[optB88-vdW] Ag4TiTe4 in I-42m: formation energy = -0.2 eV per atom